1. Ruddlesden-Popper-type Sr2SnO4, unstressed P42/ncm phase, ideal Ruddlesden-Popper setting with a ≤ b: r2SCAN+rVV10 a 4.067 Å, length of lattice vector b 4.067 Å, c lattice parameter 12.485 Å, volume per formula unit 103.26 Å³
2. amorphous InGaZnO4 (cooled at 3 K/ps), O atom (bonded to 2 In and 1 Ga; 2.44 Å from the defect) at an O vacancy holding two H (charge +2; as one H on metal and a hydroxyl; the missing O was bonded to 3 In and 1 Zn; nearest metals In at 2.1 Å, In at 2.1 Å, In at 2.6 Å, Zn at 2.7 Å and Ga at 3.2 Å): DFT (r2SCAN) (remark: such values missed their lab check; a learned potential made the glass) C_Q(¹⁷O) 5.31 MHz, electric field gradient asymmetry parameter 0.47
3. Zn,O-codoped wurtzite AlN with 2.08% of the cation sites occupied by Zn and 2.08% of the anion sites by O, stress-free, Al47ZnN47O SQS supercell, one configuration: DFT (r2SCAN) basal-plane static dielectric constant at fixed strain 7.81, ε_33^S (static) 9.19
4. alpha-quartz silica in P3221, #154, interstitial iron atom (Fe_i), charge +1, spin 3/2, about C2 symmetry, nucleus: Fe with 4 O at 2.11 Å, part of the defect and with the most spin: hybrid DFT (HSE06) (remark: transition-metal guests' couplings missed their lab check; the orbital term is left out, and may be large) principal value of A(⁵⁷Fe) closest to zero -31.4 MHz, principal value of A(⁵⁷Fe) with the middle absolute value -32.1 MHz, principal ⁵⁷Fe hyperfine coupling constant of largest magnitude -36.2 MHz, core-polarization contribution to the ⁵⁷Fe isotropic hyperfine coupling constant -31.5 MHz
5. silicon, substitutional platinum impurity (PtSi), charge 0, atom: Si with 1 Pt at 2.34 Å and 3 Si at 2.34 to 2.39 Å, 2.3 Å from the defect: HSE06 ΔSCF on r2SCAN geometries (remark: such values missed their lab check; the ground state's spin is unsure; one k-point can split like atoms by about 0.3 eV; the frozen core may make Si's shifts 10 to 20% too large) Si 2p core-level shift relative to the perfect crystal 0.21 eV
6. bare W(110) surface, reaction Zr(NMe2)4 → Zr(NMe2)3* + NMe2* (Zr(NMe2)4 = tetrakis(dimethylamido)zirconium), in-plane cell area 1.13 nm²: optB88-vdW//r2SCAN+rVV10 (remark: not checked against measurements) ΔE_rxn (separated reactants → adsorbed products) -3.77 eV
7. gaseous MoCp(NH2), name: amido(cyclopentadienyl)molybdenum: CCSD(T)//ωB97X-D3(BJ) (remark: not checked against measurements) vertical ionization potential 6.22 eV, adiabatic ionization potential 6.05 eV
8. amorphous oxide with a metal composition of In:Ga:Zn = 3:1:1, In atom (neighbours O at 2.06, 2.09, 2.11, 2.13 and 2.16 Å; nearest metal In at 3.20 Å; 2.17 Å from the defect) at an O vacancy (charge +1; the missing O was bonded to 2 In, 1 Ga and 1 Zn; nearest metals Ga at 1.6 Å, In at 2.2 Å, In at 2.3 Å, Zn at 2.6 Å and Ga at 3.2 Å): DFT (r2SCAN) (remark: a learned potential made the glass; the structure isn't a minimum in HSE06; it may ionize in a larger cell; this form is never the stable one in HSE06) atomic s spin population ρ_s in the PAW sphere 0.003 electrons, α minus β p-electron population in the atom's PAW sphere 0.001 electrons, on-site d spin population (PAW sphere) 0.002 electrons
9. bare Mo(110) surface, reaction Ru(tmm)(CO)3 → Ru(tmm)(CO)2* + CO* (Ru(tmm)(CO)3 = tricarbonyl(trimethylenemethane)ruthenium) at a full inhibitor layer of trimethoxy(propyl)silane (bound by Si(nPr)(OMe)3 → SiC5H13O2* + CH2O* + ½ H2; 2.0 per nm²), less one molecule per cell,, 1.54 nm² periodic slab, gas held at 10 Pa: transition-state theory on rev-vdW-DF2//r2SCAN+rVV10 (remark: not checked against measurements; the inhibitors move aside, over an unknown barrier; with estimated vibrations) Arrhenius E_a of the reaction from the adsorbed state at 250 °C 0.68 eV, log10 of the forward rate constant from the adsorbed state (s⁻¹) at 250 °C 6.6, log10 of the backward rate constant (s⁻¹) at 250 °C 12.7, lg(r_f / s⁻¹) per site, reverse reaction excluded, T = 250 °C 4.2
10. orthorhombic AlCu3 in Pmmn, #59, vacancy-mediated Cu self-diffusion jump, 2b-to-4e migration on the copper sublattice over 2.57 Å, displacement (0, -0.25, 0.5) in units of the lattice vectors, b axis longer than a: RPBE + a wind-force scattering model (remark: the same calculation in r2SCAN missed its lab check) wind effective valence times resistivity, K, with the current parallel to the atomic jump (negative sign for a wind force along the electron flow) -121 μΩ·cm
11. out-diffusion of oxygen at the (111) face of iridium, 1.7 O atoms/nm², from the most stable subsurface site within 2.15 Å of the surface to the most stable surface site: RPBE + harmonic transition-state theory on rescaled rev-vdW-DF2 geometries and vibrations log₁₀(k/s⁻¹) at 200 °C 12.8, log₁₀(k/s⁻¹) at 300 °C 12.9, log₁₀(k/s⁻¹) at 400 °C 12.9
12. gallium nitride, substitutional arsenic impurity at the nitrogen site complexed with an interstitial hydrogen atom (As_N–H_i), net magnetization 1 μB (q = 0), 0 μB (q = -1), metastable geometry for q = 0: DFT (r2SCAN) (remark: one charge is never the lowest (negative U)) mass-weighted structural difference ΔQ = (Σ m_i ΔR_i²)^½ between charge states 0 and -1 1.55 amu^½ Å, largest shift in atomic position between the relaxed 0 and -1 charge states 0.12 Å
13. gas-phase ligand exchange Ir(acac)(CO)2 + SiH(CH3)3 → IrH(CO)2 + Si(CH3)3(OC(CH3)(CHC(CH3)(O))), acac: acetylacetonate: transition-state theory with Eckart tunneling on PBE0-D3(BJ)//ωB97X-D3(BJ) (remark: not checked against measurements) log10 of the high-pressure-limit rate constant (cm³ molecule⁻¹ s⁻¹) at 100 °C -30.1, log10 of the high-pressure-limit rate constant (cm³ molecule⁻¹ s⁻¹) at 200 °C -27.0, log10 of the high-pressure-limit rate constant (cm³ molecule⁻¹ s⁻¹) at 300 °C -25.0, log10 of the high-pressure-limit rate constant (cm³ molecule⁻¹ s⁻¹) at 400 °C -23.5
14. the reaction Si2H6* → SiH3SiH2* + H* on Si-terminated HfSi(210) (axes b < c < a): rev-vdW-DF2 (remark: not checked against measurements) energy change of the surface reaction, each species adsorbed on its own -0.51 eV
15. the gas-phase dissociation NO2⁺ → NO + O⁺: ωB97M-V//ωB97X-D3(BJ) (remark: not checked against measurements; unsure, as CCSD(T) disagrees) energy of dissociation at 0 K 7.23 eV
16. bare Ru(0001) surface, methoxo(methyl)bis(methylcyclopentadienyl)hafnium adsorbed on a full inhibitor layer of ethanol (bound by EtOH → C2H5O* + ½ H2; 5.7 per nm²), less one molecule per cell,, in-plane cell area 1.57 nm²: r2SCAN+rVV10 (remark: not checked against measurements) molecular adsorption energy, E(surface + molecule) − E(surface) − E(molecule) -0.70 eV